{"compound": "Heusler InMnAu2", "method": "WC", "net magnetic moment μ [μ_B/atom]": 0.98}
{"compound": "Co3 Fe1 Ge1", "space_group": "Cmcm", "method": "DFT-PBEsol", "net magnetic moment μ [μ_B/atom]": 1.28}
{"compound": "Mo3Mn5", "space_group": "P4/mmm", "method": "LDA (VWN)", "net magnetic moment μ [μ_B/atom]": 0.57}
{"compound": "F2 H4 Ni1 O2", "space_group": "C2/m", "method": "BEEF-vdW", "net magnetic moment μ [μ_B/atom]": 0.22}
{"compound": "Co4 F13 Na1", "space_group": "I-4", "method": "DFT-r2SCAN", "net magnetic moment μ [μ_B/atom]": 0.00}
{"compound": "B6 Np1", "space_group": "P4/mmm", "method": "HLE17", "net magnetic moment μ [μ_B/atom]": 0.00}
{"compound": "TiFe2Al", "space_group": "P4/mmm", "system": "-1.5% biaxial strain in the (100) plane", "method": "WC", "net magnetic moment μ [μ_B/atom]": 0.03, "experiment": "unstrained TiFe2Al (phase not stated): saturation moment per atom 0.0275 μB (4.2 K)"}
{"compound": "inverse Heusler Mn2CoSi", "space_group": "F-43m", "method": "WC", "net magnetic moment μ [μ_B/atom]": 0.75}
{"compound": "Ni2 O7 V2", "space_group": "C2/c", "system": "constrained to the Zn2V2O7 lattice", "method": "DFT-HSE06", "net magnetic moment μ [μ_B/atom]": 0.36}
{"compound": "Co4 Nb1 Ta1", "space_group": "P6_3mc", "method": "SOGGA", "net magnetic moment μ [μ_B/atom]": 0.41}
{"compound": "Co3 Ni1 Pd4", "space_group": "Pmm2", "system": "+0.5% uniaxial strain parallel to [010]", "method": "DFT-PBEsol", "net magnetic moment μ [μ_B/atom]": 0.99}
{"compound": "Co3Al4", "space_group": "I4/mmm", "system": "+1.5% biaxial strain in the (001) plane", "method": "DFT-r2SCAN", "net magnetic moment μ [μ_B/atom]": 0.52}
{"compound": "FeAg2ZnO4", "space_group": "P2/m", "system": "spins parallel", "method": "DFT-r2SCAN", "net magnetic moment μ [μ_B/atom]": 0.50}
{"compound": "O12 Re1 U3", "space_group": "Im-3m", "method": "DFT-HSE06", "net magnetic moment μ [μ_B/atom]": 0.06}
{"compound": "CaCrCoC2", "space_group": "I-4m2", "system": "spins 120° spiral", "method": "DFT-PBEsol", "net magnetic moment μ [μ_B/atom]": 0.00}
{"compound": "NpI3", "system": "sheet", "method": "HISS", "net magnetic moment μ [μ_B/atom]": 1.00}
{"compound": "Au5 Cr3", "space_group": "Cmmm", "system": "(001) plane strained biaxially by +3%, remaining dimensions unchanged", "method": "DFT-r2SCAN", "remark": "not the ground state", "net magnetic moment μ [μ_B/atom]": 1.63}
{"compound": "C1 Fe1 N2", "space_group": "P-6m2", "method": "DFT (LDA)", "net magnetic moment μ [μ_B/atom]": 0.00}
{"compound": "C3 Hf5 Ta1 V1", "space_group": "P3m1", "system": "under 1.5 GPa pressure", "method": "vdW-DF2", "net magnetic moment μ [μ_B/atom]": 0.09}
{"compound": "CoAg7", "space_group": "I4/mmm", "method": "HISS", "net magnetic moment μ [μ_B/atom]": 0.00}
{"compound": "Pu1 Si2", "space_group": "I4_1/amd", "method": "DFT (LDA)", "remark": "not the ground state", "net magnetic moment μ [μ_B/atom]": 1.76}
{"compound": "Mn1 Te1", "space_group": "I-4m2", "method": "r2SCAN-L", "net magnetic moment μ [μ_B/atom]": 0.00}
{"compound": "Fe1 Ta5", "space_group": "Cmmm", "system": "(010)-layered antiferromagnetic order", "method": "DFT-PBEsol", "net magnetic moment μ [μ_B/atom]": 0.00}
{"compound": "antiperovskite FeCo3N", "system": "+2.4% uniaxial strain parallel to [110]", "method": "DFT (LDA)", "net magnetic moment μ [μ_B/atom]": 1.41}